HSE06 + transition-state theory with a kT/h prefactor gives vacant O site near the junction of SiO₂ with the (001) surface of Si (5.9 Å into the amorphous SiO2 from interface 1, total charge +1, reaction: Si-H-Si → Si-Si + H on a nearby anion) (remark: one path at one site in one model; not checked against measurements) a decadic logarithm of the forward rate constant in 1/s, corrected for zero-point energy, at 125 °C of -13.7, a decadic logarithm of the forward rate constant in 1/s, corrected for zero-point energy, at 400 °C of -2.6, a log10 of the ZPE-corrected reverse rate constant in s⁻¹ at 125 °C of -7.9 and a log10 of the ZPE-corrected reverse rate constant in s⁻¹ at 400 °C of 0.8.
r2SCAN + transition-state theory with a kT/h prefactor predicts that a regular Si-O bond near the interface of SiO₂ on the polar faces of 4H-SiC (model 4) (1.4 Å into the amorphous SiO2 from interface 1, the Si face, (0001), of 4H-SiC against SiO2, total charge 0, reaction: Si-O + H2O → Si-OH + H-O) (remark: one path at one site in one model; not checked against measurements) has a decadic logarithm of the forward rate constant in 1/s, corrected for zero-point energy, at 125 °C of -4.0, a decadic logarithm of the forward rate constant in 1/s, corrected for zero-point energy, at 400 °C of 3.2, a log10 of the ZPE-corrected reverse rate constant in s⁻¹ at 125 °C of 6.5 and a log10 of the ZPE-corrected reverse rate constant in s⁻¹ at 400 °C of 9.3.